First-principles data

Mo₂H (space group C2/m), keeping the V₂H lattice; HSE; density of states within about 0.2 eV of the Fermi level: 0.535 states/eV per atom; mean Fermi velocity: 6.518 10⁵ m/s
KNaCdTe₂ (space group I-4m2); r²SCAN (remark: without LO-TO splitting); highest zone-center phonon frequency: 212 cm⁻¹
ordered Mg₀.₅Zn₀.₅Te (space group P-4m2), ε_[001] = +1.2%, uniaxial; r²SCAN; lattice constant a: 4.412 Å; lattice constant c: 6.413 Å; density: 4.589 g/cm³; mean distance to the nearest neighbour: 2.700 Å; shortest distance from Te to its first shell of neighbours: 2.673 Å; longest distance from Te to its first shell of neighbours: 2.783 Å
NaO₂Cl (space group C2/c), ε_[001] = +0.5%, uniaxial; r²SCAN; longest distance from Na to its first shell of neighbours: 2.497 Å; mean transverse strain: -0.134 %
BaMgO₂ (space group P4/nmm), 12 GPa; HSE; lattice constant a: 3.817 Å; lattice constant c: 7.475 Å; density: 5.905 g/cm³; mean distance to the nearest neighbour: 2.112 Å; shortest distance from Mg to its first shell of neighbours: 1.967 Å; longest distance from Mg to its first shell of neighbours: 2.001 Å
CaLu₂Ru (space group P4/mmm); HSE; density of states within about 0.2 eV of the Fermi level: 0.414 states/eV per atom
ZnAl₂SnN₄ (space group Pm); r²SCAN; volume: 11.9 Å³ per atom
Zn4SSe2Te (space group Pmm2); GGA-PBEsol; transverse speed of sound in a polycrystal: 2.320 km/s; elastic Debye temperature: 272.2 K
SrCaMg₄P₂As₂ (space group Cm); PET-MAD-S 1.6 (machine-learned potential); shear modulus (Hill average): 41.18 GPa; Young's modulus (Hill average): 97.63 GPa; highest zone-centre vibration of the computed cell: 337.7 cm⁻¹; energy of mixing from CaMg2PAs and SrMg2PAs in the P3m1 structure: 5.721 meV/atom; Poisson's ratio (Hill average): 0.185; longitudinal speed of sound in a polycrystal: 5.853 km/s
Zr2O (space group P-3m1); GGA-PBEsol; volume: 15.7 Å³ per atom
LiNbO3-type ZnTiO₃ (space group R3c), ε = -4.5% along [0001], all other strain components zero; PET-OMAD-S+D3(BJ) (machine-learned potential); energy relative to the unstrained cell: 17.60 meV/atom; uniaxial stress, positive in tension: -12.84 GPa
Au2ZnSiS2Se2 (space group C2); MACE-MPA-0 (machine-learned potential); volume: 23.0 Å³ per atom
ZnAu₂SiS₄ (space group Pmn2₁); HSE; calculated band gap: 2.47 eV
ScSbO₄ (space group Cmmm); DFT-LDA; calculated smallest direct gap: 1.823 eV
Nb₃MoS₈ (space group R3m), +3% (0001) biaxial strain; GFN1-xTB (tight binding); density of states within about 0.4 eV of the Fermi level: 0.829 states/eV per atom; energy relative to the unstrained cell: 14.39 meV/atom; mean in-plane stress, positive in tension: 4.387 GPa
BaSrPtCl (space group P2₁/m); r2SCAN+SOC; formation energy: -1.53 eV per atom
Ti2Nb4N3 (space group Cm); r²SCAN; electron-phonon coupling constant λ: 0.305; electrons' mean free path at 300 K: 6.370 nm
KRhSSe (space group R3m); WC; volume: 21.2 Å³ per atom
LaPd₂Al (space group R-3m); HSE; formation energy: -1.03 eV per atom
In3AlSb2As2 (space group R3m); r²SCAN; density of states within about 0.2 eV of the Fermi level: 0.027 states/eV per atom
InGa₅AlP₇ (space group R3m); r2SCAN0+SOC; volume: 20.8 Å³ per atom
CuTeF₆ (space group Fm-3m); SevenNet-0 (machine-learned potential); bulk modulus: 72 GPa
Mg₄MnSe₂Te₃ (space group Imm2); r²SCAN (remark: not the ground state); mean electron effective mass: 1.94 electron masses
ordered Sn₀.₂Si₀.₈C (space group Imm2); PET-OMat-S (machine-learned potential); bulk modulus: 185 GPa
Cs2Ag2Si3C (space group Pmm2); r2SCAN+D3(BJ); formation energy: 0.66 eV per atom
ordered Ta₀.₅Nb₀.₅N (space group Cmc2₁); LAK (remark: doubtful: it includes the strain energy of another functional's geometry); formation energy: -1.25 eV per atom
CuAlI₄ (space group I-4); GGA-PBEsol; elastic constant C33: 21.25 GPa; elastic constant C44: 11.81 GPa; Poisson's ratio (Hill average): 0.191; longitudinal speed of sound in a polycrystal: 2.003 km/s; transverse speed of sound in a polycrystal: 1.238 km/s; elastic Debye temperature: 123.3 K
Pd, ε_[111] = +1.6%, uniaxial; rSCAN; density of states within about 0.2 eV of the Fermi level: 2.153 states/eV per atom; mean Fermi velocity: 2.929 10⁵ m/s; Drude plasma energy (mean over directions): 7.336 eV; Drude plasma energy (in the basal plane): 7.477 eV; Drude plasma energy (along c): 7.044 eV; resistivity times mean free path, ρλ (mean over directions): 4.426 10⁻¹⁶ Ω m² [measured: unstrained Pd (Fm-3m): plasma energy 6.5 eV (crystalline, Drude fit), plasma energy 5.67 eV (from infrared Drude fit, optical), plasma energy 6.5 eV (crystalline, Drude range up to 0.16 eV, damping 0.16 eV, optical)]
HfZrMo₂Ge₂ (space group I4mm); MACE-MPA-0 (machine-learned potential); formation energy: -0.53 eV per atom
Cs₂MoBr₅ (space group P4/mmm); HISS (remark: not the ground state); bulk modulus: 11 GPa
MgCd₃S₂Te₂ (space group Pm); r²SCAN; formation energy: -0.81 eV per atom
Ta2Nb3VN6 (space group P-6m2); PET-OMat-S (machine-learned potential); bulk modulus: 326 GPa